* N vacancy close to the GaN(1-100)/SiO2 interface, 0.5 Å from interface 1 on the GaN side, at a site with 3 Ga and 1 Si nearest neighbours: HSE (remark: one site in one model; a metastable level; the defect moves or rebonds away from this site; includes a wider rearrangement of the stack; this method missed its lab check; includes rebonding) trap energy ET − Ev in GaN band-edge reference, vertical transition +2 → +3 0.26 eV, E_rel (q: +2 → +3, after the vertical transition) 1.82 eV, ΔQ between the relaxed geometries of charge states +3 and +2 9.9 amu^½ Å
* Al,V-codoped polar orthorhombic HfO2 (Pca2₁) with 6.25% Al and 6.25% V on the cation sites, zero stress, single Hf28Al2V2O64 SQS, homogeneous polarization switching via Pbcm, O ions crossing the cation planes: r2SCAN+rVV10 (remark: not checked against measurements) activation barrier for ferroelectric switching 136.1 meV per formula unit, relative energy of the reversed state (initial state = 0, dopants not redistributed) -8.5 meV per formula unit, switched charge density along c divided by two (Ps) 90.2 μC cm⁻²
* HfZrO4 in Pc, Sc on Hf's site next to Si on Hf's site, polar orthorhombic phase, Hf and Zr in alternate (001) planes, charge 0, spin 1/2, about C1 symmetry, nucleus: O with 1 Si at 1.88 Å, 1 Hf at 2.10 Å and 1 Zr at 2.24 Å, 2.21 Å from the atom with the most spin: HSE (remark: a lower, rearranged state exists) integrated p spin density inside the atomic PAW sphere 0.213 electrons
* pristine W(110), band of the Hf-Cl stretch of Cl bonded to Hf and W (one mode per cell) at the reacting site after the step HfCl4 → HfCl3* + Cl*, lateral cell size 1.1 nm²: r2SCAN+rVV10 (remark: such values missed their lab check in r2SCAN+rVV10; the product may have lower forms) vibrational frequency in the harmonic approximation 304 cm-1
* reaction of [Cu(H2O)4]⁺ with C5H10NO2S⁻ in water yielding dissolved [Cu(C5H10NO2S)(H2O)2] plus 2 H2O, ligand, in any protonation state: L-methioninate: PBE0-D3(BJ)/SMD//B3LYP-D4 with 12 explicit outer waters (remark: the same calculation in ωB97M-V/SMD missed its lab check; the method's mean absolute error on like measurements is 3.3 log units) log₁₀ K_bind (25 °C) 11.1
* reaction MoBr4(g) + Si3H8(g) → MoSi2(s) + SiBr4(g) + 4 H2(g): optB88-vdW//rev-vdW-DF2 (remark: this method missed its lab check, putting depositions too far uphill) reaction energy without zero-point or thermal corrections -3.49 eV, reaction free energy ΔG(T = 200 °C, pi = 1 bar for each gas) -4.71 eV, reaction free energy ΔG(T = 300 °C, pi = 1 bar for each gas) -4.93 eV, reaction free energy ΔG(T = 400 °C, pi = 1 bar for each gas) -5.15 eV
* Ge-doped AlP (F-43m, 3.8×10²⁰ cm⁻³, 1.56% of P sites substituted), ordered neutral dopants, r2SCAN lattice parameters of the pristine host, site symmetry 3m, spin-orbit coupling neglected: TASK on r2SCAN geometries (remark: not checked against measurements; another form is close in energy, and other methods may prefer it; the valence band edge is ill-defined) theoretical centre of gravity of the lowest minority-spin impurity band in the gap above the valence-band edge 0.18 eV, theoretical lower edge of the lowest minority-spin in-gap impurity band relative to the VBM 0.01 eV, theoretical EIB,top − E_VBM for the lowest minority-spin in-gap impurity band 0.33 eV, occupied fraction of the lowest minority-spin defect band inside the band gap 100 %, PDOS weight on Ge of the lowest minority-spin in-gap impurity state 31 %, weight of the lowest minority-spin in-gap impurity band on the atoms neighboring Ge 14 %
* zircon (ZrSiO4), Y substituting for Zr (YZr), spin-1/2 center with charge 0 and roughly C1 symmetry: r2SCAN on HSE06 geometries (remark: the defect's images may have set the spin's place) total oxygen spin population 1.04 electrons, total silicon spin population -0.01 electrons, total yttrium spin population 0.00 electrons, total zirconium spin population -0.02 electrons
* bare m-HfO2(001) surface, C atom (bonded to 3 H and Al; C-Al 1.95 Å) of intact adsorbed AlMe3, 0.95 nm⁻² coverage: r2SCAN on r2SCAN+rVV10 geometries (remark: the surface is metastable, as it has a lower form; at best metastable, as a reacted form is lower) Bader effective charge of carbon in the ground state -0.70 e, net Bader charge of the core-ionized carbon atom, core-hole charge included -1.36 e, Bader electrons gained by the adsorbate upon core-hole creation (overestimates the charge transfer) 0.11
* pristine (010) facet of β-phase Ga2O3, C atom (bonded to H and 2 C; one of 5 alike) of intact adsorbed aniline, 0.73 nm⁻² coverage: r2SCAN on r2SCAN+rVV10 geometries (remark: the surface is metastable, as it has a lower form) Bader effective charge of carbon in the ground state 0.01 e, net Bader charge of the core-ionized carbon atom, core-hole charge included -1.22 e, Bader electrons gained by the adsorbate upon core-hole creation (overestimates the charge transfer) 0.19, max–min spread in initial-state C 1s chemical shifts among like atoms 0.29 eV
* the gas-phase reaction GaMe2(Me-amd) → GaMe2 + Me-amd, Me-amd: N,N'-dimethylacetamidinato: a collision-limit estimate on CCSD(T)//PBE0-D3(BJ) (remark: not checked against measurements; the program warned about an electronic state) log10 of the upper limit to the high-pressure-limit rate constant (s⁻¹) at 200 °C -25.8, log10 of the upper limit to the high-pressure-limit rate constant (s⁻¹) at 300 °C -17.8, log10 of the upper limit to the high-pressure-limit rate constant (s⁻¹) at 400 °C -12.2
* α-alumina in R-3c, rhombohedral, Zr-Y pair (ZrAl–YAl), charge +1, atom: Zr with 6 O at 2.00 to 2.12 Å, part of the defect: r²SCAN ground-state partial charge on zirconium from Bader analysis 2.64 e
* vitreous Hf2Si2O5N2, reaction Hf-O + HBr → Hf-Br + H-O of one molecule with one Hf-O bond, at one 2.02 Å bond picked for a low transition state, with the attacked Hf bonded to 3 O and 2 N, and the leaving O to 1 Si and 1 Hf at an angle of 104° to the bond: PBE0-D3(BJ) on r2SCAN+rVV10 geometries (remark: barely checked against measurements; a learned potential made the glass; probably about 0.2 eV too low, to judge by coupled cluster on molecules; the search is unsure in glasses with a metal; the attacked bond doesn't fully break) saddle-point energy (isolated molecule + pristine glass taken as zero) 0.48 eV, activation energy Ea from the lowest-energy pre-reaction state at the bond 0.14 eV
* S-site-doped 2H-WS2 (P63/mmc) with an atomic ratio F/(S + F) of 2.08% (7.7×10²⁰ cm⁻³), bulk vdW solid, neutral dopant array, undoped-host lattice parameters from r2SCAN+rVV10, site point group m, SOC off: TASK on r2SCAN+rVV10 geometries (remark: not checked against measurements; another form is close in energy, and other methods may prefer it) dopant-induced VB edge shift (host-core reference) -0.013 eV, spectral weight retained by the valence band edge 97 %, atom-projected weight of F at the valence band edge EV 0.3 %, minority-spin VBM minus majority-spin VBM 0.022 eV, CBM shift upon doping, with host-core alignment 0.001 eV, Bloch character retained by the conduction band edge 85 %
* reaction Ru(C6H6)(tmm)* → Ru(tmm)* + C6H6* on Ru(0001) precovered with 10.1 H per nm², 1.59 nm² cell, tmm: trimethylenemethane: rev-vdW-DF2 (remark: the search may have missed a lower arrangement of the layer; DFT didn't follow the whole path) ruthenium-carbon distance in the activated complex (bond being broken) 2.19 Å, transition-state imaginary-mode wavenumber with immobile slab atoms, sign dropped 66 cm-1, Bader charge on the adsorbate in the transition state (net) -0.19 e, zero-point energy correction to the forward activation energy -0.03 eV
* tantalum nitride in P-62m, hexagonal, ε-phase, tensile loading axis [0001], lateral and shear stresses relaxed: r²SCAN (remark: past the first instability in r2SCAN) volumetric strain at a tensile strain of 20% 11.9 %, volumetric strain at a tensile strain of 22.5% 13.8 %, volumetric strain at a tensile strain of 25% 15.6 %, volumetric strain at a tensile strain of 27.5% 17.7 %, volumetric strain at a tensile strain of 30% 19.5 %, volumetric strain at a tensile strain of 32.5% 21.5 %
* gas-phase dissociative electron attachment e⁻ + Co(EtCp)(OH) → Co(OH)⁻ + EtCp: ωB97M-V//ωB97X-D3(BJ) (remark: not checked against measurements) thermochemical threshold at 0 K 2.34 eV
* (101)-oriented alpha-cristobalite SiO2 with 4.9 Q3 Si-OH surface sites per nm², band of the skeletal bend at CH bonded to two C and Hf (mixed with the skeletal bend at Hf bonded to 11 C and O; the highest in wavenumber of 3 such; 2 modes per cell) at the reacting site after the step O-H* + Hf(MeCp)2Me(OMe) → O-Hf(MeCp)2Me* + MeOH, lateral cell size 1.6 nm²: rev-vdW-DF2 (remark: such values missed their lab check in r2SCAN+rVV10; the product may have lower forms) intensity-weighted mean harmonic frequency 844 cm-1
* atomic I coadsorbed with 2.9 preadsorbed CH2CHCH2 per nm² on Ir(111), simulation cell of 1.03 nm² in the surface plane: rev-vdW-DF2 (remark: this method missed its lab check on clean surfaces) energy of adsorption (negative = exothermic) -2.90 eV, ΔΔE_ads vs. clean surface (positive = weaker binding) 0.22 eV
* dinickel silicide in Pnma, orthorhombic, Li substituting for Ni (LiNi), lowest-energy inequivalent site, rich limits bounded by the elemental phases or spontaneous vacancy formation, competing compounds not considered: r²SCAN (remark: not checked against measurements) solution energy of Li under Ni-rich conditions, relative to bulk Li 0.36 eV, solution energy of Li under Si-rich conditions, relative to bulk Li -0.43 eV
* monoclinic zirconia, N-Ge pair (NO–GeZr), charge 0, spin 1/2, on the O site with 3 Zr at a mean 2.09 Å, about C1 symmetry, nucleus: O with 1 Ge at 1.86 Å and 2 Zr at 2.07 to 2.18 Å, 2.73 Å from the atom with the most spin: r2SCAN on HSE06 geometries (remark: this charge is never the stable one) quadrupolar coupling constant χ of oxygen-17 -3.79 MHz, Voronoi spin population of the atom 0.018 electrons
* ZrSSe-on-ZrS2 bilayer, with the ZrSSe layer ordered S-Zr-Se upward, going from AbC AcB to AbC BaC stacking by sliding, site letters run upward, cations lowercase and anions uppercase, layers constrained to equal in-plane lattice constants: DFT-LDA (remark: not checked against measurements) in-plane lattice constant 3.631 Å, change in the electrostatic potential discontinuity, top-side minus bottom-side vacuum -101.2 mV, switchable P_2D (half the absolute change in vertical dipole per area) 0.448 pC/m, barrier height for sliding out of AbC BaC stacking 11.09 meV per unit cell, ΔEb/A for sliding out of AbC BaC stacking 0.971 meV/Å², barrier height for sliding out of AbC AcB stacking 9.21 meV per unit cell
* the gas-phase oxidative addition TaHCp2 + Si2H6 → TaH(SiH3)2Cp2: PW6B95-D3(BJ) on a saddle from the learned potential OrbMol-v2 (remark: not checked against measurements; DFT didn't confirm this saddle; strong spin-orbit coupling is left out) relative electronic energy of the TS, triplet path, referenced to infinitely separated reactants 78.7 kJ/mol
* amorphous indium-gallium oxide (1:2 In:Ga), O atom (bonded to 3 Ga at 1.87 to 1.91 Å), sample 5, generated by quenching, no defect introduced: HSE06 on r2SCAN geometries (remark: such values missed their lab check; a learned potential made the glass) ¹⁷O quadrupole coupling constant (C_Q) 5.95 MHz
* near-interface V_O, a-Al2O3 on bixbyite In2O3(001), 3.1 Å from interface 2 in a-Al2O3, coordinated by 3 Al: HSE (remark: one site in one model; one charge is only metastable; this method missed its lab check) +1/0 transition level above the VBM of bixbyite In2O3 3.33 eV, transition level below conduction band of bixbyite In2O3 (+1/0) -0.72 eV, Fermi level above the amorphous Al2O3 VBM at which charge states +1 and 0 have equal formation energy 2.99 eV, CTL (+1/0) depth below the a-Al2O3 CBM 2.45 eV
* cubic yttrium oxide in Ia-3, cubic, O-H pair (O_i–H_i), charge 0, spin 1/2, about C1 symmetry, nucleus: Y with 6 O at 2.25 to 2.30 Å, 4.18 Å from the atom with the most spin: DD-PBE0 on HSE06 geometries (remark: this charge is never the stable one; the isotropic part lacks core polarization) A_iso(⁸⁹Y) -4.25 MHz, anisotropic ⁸⁹Y hyperfine parameter b (A∥ = a + 2b) -1.67 MHz
* Si in Fd-3m, O on Si's site at the perfect 60° dislocation, Burgers vector 1/2⟨110⟩, line along ⟨110⟩, glide plane (111), core structure: glide set, with a 5/7 ring and its core atoms paired along the line, one defect per 15.4 Å of line: dielectric-dependent r2SCAN hybrid on r2SCAN geometries (remark: the same calculation in r2SCAN missed its lab check) defect–dislocation binding energy for q = 0, positive for attraction 3.08 eV
* amorphous-phase InGaZnO4, Zn atom (bonded to 4 O; 3.59 Å from the defect) at interstitial H (charge +1; as a hydroxyl; nearest metals In at 2.5 Å, Zn at 2.5 Å, Zn at 2.5 Å, Ga at 2.8 Å and Zn at 3.1 Å): LAK on r2SCAN geometries (remark: such values missed their lab check; a learned potential made the glass) nuclear quadrupole coupling constant C_Q of ⁶⁷Zn 21.0 MHz
* amorphous InGaZnO_x (In/Ga/Zn molar ratio 3/2/1), O atom (bonded to 1 In, 1 Ga and 1 Zn; 3.33 Å from the defect) at interstitial H (charge -1; as H on metal; nearest metals In at 1.8 Å, In at 2.2 Å, Ga at 3.0 Å, Zn at 3.6 Å and In at 3.7 Å): LAK on r2SCAN geometries (remark: such values missed their lab check; a learned potential made the glass; usually not the lowest form at this charge; includes a lasting rearrangement of the glass) ¹⁷O quadrupole coupling constant (C_Q) 5.66 MHz
* β-ZrF4(100) with one additional formula unit of ZrF4, reaction Zr* + 4 F* + 3 SiH4(g) → ZrH3F(g) + 3 SiH3F(g) at the added Zr atom (originally bonded to 6 F), lateral cell area of 1.54 nm²: rev-vdW-DF2//r2SCAN+rVV10 (remark: r2SCAN+rVV10 missed its lab check on which materials etch) energy of the overall reaction per atom removed 5.04 eV
* hydroxylated cubic bixbyite In2O3(111) with 3.4 bridging OH groups per nm², reaction O-H* + MgCp2 → O-Mg(C5H5)* + CpH (first ligand exchange), 1.78 nm² slab cell: RPBE//r2SCAN+rVV10 (remark: not checked against measurements) binding energy before reaction (negative if bound) 0.44 eV, E_rxn (separated products vs. separated reactants) -0.69 eV, energy change from separated reactants to products still adsorbed on the surface -0.49 eV, energy of desorption of the gaseous product -0.20 eV
* adsorbate-free Ge(100) with buckled Ge-Ge dimers in a p(2×2) arrangement, C atom (bonded to H and 2 C; one of 2 alike) of intact adsorbed thiophene, 0.78 nm⁻² coverage: r2SCAN+rVV10 r(C-H) 1.08 Å, smallest bond length d(C–C) 1.34 Å, maximum bond distance r_max(C–C) 1.49 Å, height along the surface normal, measured from the adsorbate-free slab's topmost heavy atom 2.0 Å